adsorbate-free Al(111), Ge atom (in GeH3; bonded to 3 H, and to Al of the surface) of the adsorbed product of the step GeH4 → GeH3* + H*, coverage 0.91 per nm²; PBEsol ΔSCF on r2SCAN+rVV10 geometries (remark: not checked against measurements; a 3p hole stands in for the 3d one; the product may have lower forms); shift in Ge 3d5/2 core ionisation energy (binding energy plus adsorbate-free surface work function) relative to germanium attached to 4 H in GeH$_4$ gas -3.55 eV